First-principles data

Compound; Space group; System; Functional; Remark; Result
Ca2 O3 Sr1; P3̄m1, no. 164; interstitial oxygen; r²SCAN with HSE06 band edges; -; PL band width W(300 K) for hole capture by the -2 state 0.64 eV
La5 N1 O2 S4; C2/m, no. 12; sulfur vacancy, Wyckoff 4i, at 0.34 0 0.76 in direct coordinates; r²SCAN with HSE06 band edges; further charges may be stable; PL band width W(300 K) for hole capture by the +1 state 0.43 eV
K6 O7 Si2; P2₁/c, no. 14; potassium vacancy, Wyckoff 4e, x = 0.47, y = 0.15, z = 0.09; r²SCAN with HSE06 band edges; further charges may be stable; emission linewidth at room temperature for electron capture by the 0 charge state 0.73 eV
indium antimonate; P2₁/c, no. 14; nickel-for-indium substitution; r²SCAN with HSE06 band edges; -; emission linewidth at room temperature for electron capture by the +1 charge state 0.59 eV
4H-silicon carbide; -; copper-for-carbon substitution, 2a position with (x, y, z) = (0, 0, 0.19); DD-RSH-CAM; further charges may be stable; emission linewidth at room temperature for electron capture by the +2 charge state 0.46 eV
rhombohedral antimony triiodide; R3̄, no. 148; zirconium-for-antimony substitution; r²SCAN+rVV10 with HSE06 band edges; -; PL band width W(300 K) for hole capture by the 0 state 0.29 eV
CsBa2Ta3O10; P4/mmm; Cs on Ba's site; r²SCAN with HSE06 band edges; further charges may be stable; emission linewidth at room temperature for electron capture by the 0 charge state 0.66 eV
Ba2 Hf1 O4; I4/mmm, no. 139; barium vacancy; r²SCAN with HSE06 band edges; -; emission linewidth at room temperature for electron capture by the -1 charge state 0.66 eV
Cu2 Mg1 Se3 Si1 Te1; Cm, no. 8; selenium vacancy, 2a position with (x, y, z) = (0.89, 0, 0.74); r²SCAN with HSE06 band edges; further charges may be stable; emission linewidth at room temperature for electron capture by the +2 charge state 0.23 eV
Pt2 S6 Sn1; C2/m, no. 12; sulfur on the tin site; r²SCAN+rVV10 with HSE06 band edges; further charges may be stable; emission linewidth at room temperature for electron capture by the +1 charge state 0.22 eV
MgSn(BO3)2; R-3; interstitial H; r²SCAN with HSE06 band edges; -; PL band width W(300 K) for hole capture by the -1 state 1.04 eV
As4 Si1 Sn1 Zn2; I4̄, no. 82; nickel-for-tin substitution; r²SCAN with HSE06 band edges; further charges may be stable; PL band width W(300 K) for hole capture by the -2 state 0.18 eV